Ag2Cu2Al7In (space group Fmm2) by GGA-PBEsol → density of states within about 0.4 eV of the Fermi level 0.285 states/eV per atom, highest zone-centre vibration of the computed cell 307.6 cm⁻¹, energy of mixing from AgCuIn4 and AgCuAl4 in the P4/mmm structure 21.71 meV/atom
TaW5 (space group P-3m1) by DFT-LDA → volume 15.7 Å³/atom
RbTaOIBr3 (space group P1) by HSE06+D3(BJ) → shear modulus (Hill average) 13.88 GPa, Young's modulus (Hill average) 33.26 GPa, highest zone-centre vibration of the computed cell 589.2 cm⁻¹, energy of mixing from RbTaOBr4 and RbTaOI4 in the C2 structure 9.002 meV/atom, Poisson's ratio (Hill average) 0.198
CaMgPd2Zn (space group I-4m2) by r²SCAN → resistivity times mean free path, ρλ (along c) 13.88 10⁻¹⁶ Ω m²
Ba2FeTaO6 (space group Fm-3m) by GGA-PBEsol (remark: not the ground state; without LO-TO splitting) → highest zone-center phonon 777 cm-1
InAl4Sb5 (space group Imm2), (001) in-plane biaxial strain of +1.5% by r²SCAN → volume 31.0 Å³/atom
Ga5AlPSb5 (space group P3m1) by r²SCAN → volume 27.5 Å³/atom
In2Ga3AsP4 (space group R3m) by PBE0 → calculated smallest direct gap 1.700 eV
NiPdIn4 (space group P4/mmm) by r2SCAN+rVV10 → formation energy -0.32 eV/atom
Fr2RbH3 (space group I4/mmm), (100) in-plane biaxial strain of -2% by r²SCAN → volume 31.2 Å³/atom
ZrPtGe (space group F-43m), under 4.5 GPa by PBEsol on HSE06 bands + SOC → electron mobility at 300 K (mean over directions) 68.25 cm²/(V s), hole mobility at 300 K (mean over directions) 187.1 cm²/(V s)
tetragonal InTe (space group I4/mcm) by r²SCAN → lattice constant a 8.599 Å, lattice constant c 7.208 Å, density 6.042 g/cm³, mean distance to the nearest neighbour 3.024 Å, mean distance from In to its 4 nearest neighbours 3.225 Å [observed: a = 8.437, c = 7.139 Å (TlSe type, tetragonal), density = 6.29 g/cm³ (tetragonal)]
CuGe4SSe4 (space group R3m) by PET-OMat-S (machine-learned potential) → volume 23.3 Å³/atom
AgAlSiS4 (space group I-4), (001) in-plane biaxial strain of +0.5% by r2SCAN+D4 → volume 21.8 Å³/atom
MoZn2Ga (space group P4/mmm) by r²SCAN → resistivity at 300 K 38.3 μΩ cm
ε-Ti2N (space group P4_2/mnm) by PBEsol+DMFT → largest lasting moment of a d shell in the paramagnet 0.083 μB, largest instantaneous moment of a d shell 1.562 μB, mass enhancement of the quasiparticles 1.183
In3Ga4P4As3 (space group R3m) by HSE12s → calculated smallest direct gap 0.847 eV, hole mass (harmonic mean over directions) 0.211 m_e
Al2CN2O2 (space group P6_3/mmc) by HSE06+BSE → binding energy of the lowest direct exciton 1.614 eV, refractive index at 589 nm with excitons 1.859
Ca2IrAgC (space group P4/mmm) by GGA-PBEsol → volume 19.6 Å³/atom
PdFeOTe (space group P4/nmm) by HSE (remark: doubtful: it relaxed to a cell whose proportions differ from the given one's by over 8%) → elastic constant C13 22.29 GPa, elastic constant C33 88.49 GPa, elastic constant C44 5.64 GPa, largest spin moment on one atom 3.785 μB, Poisson's ratio (Hill average) 0.348
Mg4GeTe3S2 (space group Cm) by MACE-MPA-0 (machine-learned potential) → volume 24.1 Å³/atom
Sr2As2O2Te2Se (space group C2/m) by r2SCAN+D3(BJ) (remark: doubtful) → electron effective mass 0.35 m_e
LuZrTi2P2 (space group I4mm) by r²SCAN → density of states within about 0.2 eV of the Fermi level 0.669 states/eV per atom
PbBe3TeSSe2 (space group Cm) by PBEsol+D3(BJ) → volume 20.4 Å³/atom